Computed values

Calculations on a (10-10)-oriented surface of NbS [P-6m2] with r2SCAN+rVV10 yield a surface energy γ of 1.51 J/m².